Simulation summary

With PBEsol+DMFT, we obtain for MgZrPdCd (space group F-43m, No. 216) a largest screened d-shell local moment in the paramagnetic phase of 0.000 μB, a maximum short-time (τ = 0) d-shell moment of 0.696 μB and a mass enhancement m*/m of 1.004. Calculations on K2RuCl6 (space group P-3m1) with PBEsol+DMFT yield a largest screened d-shell local moment in the paramagnetic phase of 1.726 μB and a maximum short-time (τ = 0) d-shell moment of 2.113 μB. Calculations on Y3Co2In3 (space group P-62m, No. 189) with PBEsol+DMFT yield a largest screened d-shell local moment in the paramagnetic phase of 0.373 μB, a maximum short-time (τ = 0) d-shell moment of 1.474 μB and a mass enhancement m*/m of 1.365. Calculations on Y2CoNi4Si3 (space group P-4m2, No. 115) with PBEsol+DMFT yield a largest screened d-shell local moment in the paramagnetic phase of 1.083 μB, a maximum short-time (τ = 0) d-shell moment of 1.665 μB and a mass enhancement m*/m of 2.163. Calculations on Fe4Pt3Ni2 (space group C2/m, No. 12) with PBEsol+DMFT yield a largest screened d-shell local moment in the paramagnetic phase of 2.407 μB and a maximum short-time (τ = 0) d-shell moment of 2.706 μB. With PBEsol+DMFT, we obtain for Ti6Zn2C (space group Fm-3m) a largest screened d-shell local moment in the paramagnetic phase of 0.267 μB, a maximum short-time (τ = 0) d-shell moment of 1.670 μB and a mass enhancement m*/m of 1.257. Calculations on RhPtAgAl (space group F-43m) with PBEsol+DMFT yield a largest screened d-shell local moment in the paramagnetic phase of 0.110 μB, a maximum short-time (τ = 0) d-shell moment of 1.175 μB and a mass enhancement m*/m of 1.116. With PBEsol+DMFT, we obtain for FeZn2Al6 (space group P-62m) (-0.5% biaxial strain in the (0001) plane) a largest screened d-shell local moment in the paramagnetic phase of 0.146 μB, a maximum short-time (τ = 0) d-shell moment of 1.609 μB and a mass enhancement m*/m of 1.094. With PBEsol+DMFT, we obtain for La2Pd3ZnSb4 (space group P-4m2, No. 115) (cell parameters taken from La2Ni3ZnSb4) a largest screened d-shell local moment in the paramagnetic phase of 0.000 μB, a maximum short-time (τ = 0) d-shell moment of 0.698 μB and a mass enhancement m*/m of 1.004. Calculations on Ba2FePbS6 (space group P4/mmm) with PBEsol+DMFT yield a largest screened d-shell local moment in the paramagnetic phase of 2.917 μB and a maximum short-time (τ = 0) d-shell moment of 3.105 μB. With PBEsol+DMFT, we obtain for K2MnCl4Br2 (space group I4/mmm) a largest screened d-shell local moment in the paramagnetic phase of 3.258 μB and a maximum short-time (τ = 0) d-shell moment of 3.471 μB. Calculations on Mn3Cu (space group Pmmn, No. 59) (cell parameters taken from Ni3Cu) with PBEsol+DMFT yield a largest screened d-shell local moment in the paramagnetic phase of 1.060 μB, a maximum short-time (τ = 0) d-shell moment of 2.322 μB and a mass enhancement m*/m of 2.170. Calculations on Ti6C3S2 (space group C2/m, No. 12) ((100) biaxial strain, ε_∥ = +2%, ε_⊥ = 0) with PBEsol+DMFT yield a largest screened d-shell local moment in the paramagnetic phase of 0.110 μB, a maximum short-time (τ = 0) d-shell moment of 1.561 μB and a mass enhancement m*/m of 1.148. Calculations on K2Li2MoO4 (space group C2/m, No. 12) with PBEsol+DMFT yield a largest screened d-shell local moment in the paramagnetic phase of 1.806 μB and a maximum short-time (τ = 0) d-shell moment of 2.166 μB. With PBEsol+DMFT, we obtain for YRuIr (space group Imma, No. 74) a largest screened d-shell local moment in the paramagnetic phase of 0.189 μB, a maximum short-time (τ = 0) d-shell moment of 1.565 μB and a mass enhancement m*/m of 1.139. With PBEsol+DMFT, we obtain for ZrVFe3Co (space group R3m, No. 160) a largest screened d-shell local moment in the paramagnetic phase of 0.695 μB, a maximum short-time (τ = 0) d-shell moment of 2.050 μB and a mass enhancement m*/m of 1.827. With PBEsol+DMFT, we obtain for Sc5Co4In (space group P4/mmm, No. 123) a largest screened d-shell local moment in the paramagnetic phase of 0.318 μB, a maximum short-time (τ = 0) d-shell moment of 1.442 μB and a mass enhancement m*/m of 1.437. With PBEsol+DMFT, we obtain for A15 Nb3Sn (space group Pm-3n) (+0.8% uniaxial strain along [001]) a largest screened d-shell local moment in the paramagnetic phase of 0.164 μB, a maximum short-time (τ = 0) d-shell moment of 1.749 μB and a mass enhancement m*/m of 1.129. With PBEsol+DMFT, we obtain for La2MnFeO6 (space group R-3, No. 148) a largest screened d-shell local moment in the paramagnetic phase of 3.699 μB and a maximum short-time (τ = 0) d-shell moment of 3.741 μB. With PBEsol+DMFT, we obtain for Nb6V7 (space group R-3m, No. 166) a largest screened d-shell local moment in the paramagnetic phase of 0.191 μB, a maximum short-time (τ = 0) d-shell moment of 1.899 μB and a mass enhancement m*/m of 1.193. With PBEsol+DMFT, we obtain for AgTiSnS4 (space group Imma, No. 74) (under uniaxial strain of -2% in the [001] direction) a largest screened d-shell local moment in the paramagnetic phase of 0.237 μB, a maximum short-time (τ = 0) d-shell moment of 1.486 μB and a mass enhancement m*/m of 1.195. Calculations on VWZn (space group P3m1, No. 156) with PBEsol+DMFT yield a largest screened d-shell local moment in the paramagnetic phase of 0.289 μB, a maximum short-time (τ = 0) d-shell moment of 1.883 μB and a mass enhancement m*/m of 1.195. Calculations on Fe2Rh5Cu (space group I4/mmm, No. 139) with PBEsol+DMFT yield a largest screened d-shell local moment in the paramagnetic phase of 2.404 μB and a maximum short-time (τ = 0) d-shell moment of 2.721 μB. Calculations on MnPtO3 (space group R-3, No. 148) with PBEsol+DMFT yield a largest screened d-shell local moment in the paramagnetic phase of 4.789 μB and a maximum short-time (τ = 0) d-shell moment of 4.811 μB. Calculations on Co4NiPt4Cu (space group Cm, No. 8) (at 6 gigapascals) with PBEsol+DMFT yield a largest screened d-shell local moment in the paramagnetic phase of 1.273 μB, a maximum short-time (τ = 0) d-shell moment of 1.773 μB and a mass enhancement m*/m of 2.547. Calculations on Cr3P4 (space group Immm, No. 71) with PBEsol+DMFT yield a largest screened d-shell local moment in the paramagnetic phase of 0.381 μB, a maximum short-time (τ = 0) d-shell moment of 1.958 μB and a mass enhancement m*/m of 1.262. With PBEsol+DMFT, we obtain for La3LuCo4Sn2 (space group Amm2) (at 1.5 GPa) a largest screened d-shell local moment in the paramagnetic phase of 0.417 μB, a maximum short-time (τ = 0) d-shell moment of 1.471 μB and a mass enhancement m*/m of 1.595. With PBEsol+DMFT, we obtain for TiRh3B (space group Pm-3m, No. 221) a largest screened d-shell local moment in the paramagnetic phase of 0.082 μB, a maximum short-time (τ = 0) d-shell moment of 1.529 μB and a mass enhancement m*/m of 1.171. Calculations on Ni5MgAs (space group P4/mmm, No. 123) with PBEsol+DMFT yield a largest screened d-shell local moment in the paramagnetic phase of 0.178 μB, a maximum short-time (τ = 0) d-shell moment of 0.967 μB and a mass enhancement m*/m of 1.575. With PBEsol+DMFT, we obtain for Co2AgNi5 (space group P2, No. 3) ((001) biaxial strain, ε_∥ = +1.5%, ε_⊥ = 0) a largest screened d-shell local moment in the paramagnetic phase of 1.433 μB, a maximum short-time (τ = 0) d-shell moment of 1.808 μB and a mass enhancement m*/m of 3.359. Calculations on CoN2 (space group P21/c) (on the lattice of IrN2) with PBEsol+DMFT yield a largest screened d-shell local moment in the paramagnetic phase of 0.508 μB, a maximum short-time (τ = 0) d-shell moment of 1.518 μB and a mass enhancement m*/m of 1.772. Calculations on Zr3VC2P2 (space group P-3m1, No. 164) with PBEsol+DMFT yield a largest screened d-shell local moment in the paramagnetic phase of 0.201 μB, a maximum short-time (τ = 0) d-shell moment of 1.828 μB and a mass enhancement m*/m of 1.104.